Computed values

CoRuB₂ (P2₁/m, monoclinic) by PBE (remark: doubtful: it includes the strain energy of another functional's geometry) => formation energy -0.23 eV atom⁻¹
Al₃Cu₃Ni₂ (P6̄m2, hexagonal) by PBEsol (remark: doubtful: it includes the strain energy of another functional's geometry) => formation energy -0.27 eV atom⁻¹
lithium tetrabromoaluminate (Cmmm, orthorhombic) by r²SCAN => hole effective mass mh* harmonically averaged over directions 1.096 m_0
10H-silicon carbide (P3m1, trigonal) by HSE06@PBE => computed energy band gap 2.94 eV; vs observed: SiC (phase not stated): band gap 2.9 eV
InAlSb2 (Cm) by AM05 => V/N 25.2 Å³ per atom
fluorite-type lutetium dihydride, -1% biaxial strain in the (111) plane by PBEsol => D(E) averaged from about 0.2 eV below to about 0.2 eV above EF 0.190 states/eV per atom, avg. Fermi velocity vF 7.234 10⁵ m/s, energy relative to the unstrained structure 1.693 meV per atom, mean in-plane stress σ∥ (positive = tensile) -2.406 GPa
Ge₂Pb₉C (P3m1, trigonal) by r2SCAN+rVV10 => D(E) averaged from about 0.4 eV below to about 0.4 eV above EF 0.323 states/eV per atom
wurtzite zinc sulphide (P6₃mc, hexagonal), +2% biaxial strain in the (0001) plane by PBEsol+D3(BJ) => lowest optical-branch frequency at the BZ center (negative for an imaginary mode) 67.09 cm-1